Computed values

EtSH adsorbed on bare Au(111), coverage 0.86 per nm², intact; rev-vdW-DF2 (remark: the real surface's reconstruction is left out); shortest bond from adsorbate S to surface Au: 2.58 Å